Simulation summary

Within r2SCAN+rVV10, the removal of one surface atom as SiBr4(g) on 4H-SiC(000-1), with one H on each top C atom, after replacing 9.2 H per nm² by Br (0.98 nm² cell) (remark: not checked against measurements; a rebuilt layer, which a real surface needn't reach; an upper bound; on the hexagonally stacked one of this polytype's two terraces) is found to have an energy required for removal at the least strongly held site found, any ligands being taken from the surface of 4.26 eV.

Within r2SCAN+rVV10, the removal of one surface atom as GeO(g) on Cl-capped Ge(111) (Cl:Ge = 1:1 in the top layer) carrying 1.6 adsorbed O per nm² (1.25 nm² surface cell) (remark: not checked against measurements; a rebuilt layer, which a real surface needn't reach; an upper bound) is found to have an energy required for removal at the least strongly held site found, any ligands being taken from the surface of 3.27 eV.